Calculated properties

| Crystal | Space group | Method | Remark | Magnetic moment [μ_B/atom] |
|---|---|---|---|---|
| orthorhombic La2GaGe2 | Immm | r2SCAN | - | 0.05 |
| hexagonal La5Sb3 | P6_3/mcm | r2SCAN+rVV10 | the magnetic order is undecided | 0.21 |
| hexagonal Hf3GeC2 | P6_3/mmc | r2SCAN | - | 0.00 |
| cubic DyNi4In | F-43m | PBE | 4f moments left out | 0.00 |
| orthorhombic TlAl3Te5 | Cmcm | r2SCAN+rVV10 | - | 0.00 |
| MnNi8Sb | I41/a | PBE | - | 0.00 |
| rhombohedral Li2Zn(CO3)2 | R-3 | r2SCAN | - | 0.00 |
| hexagonal SrP | P-62m | HSEsol | - | 0.00 |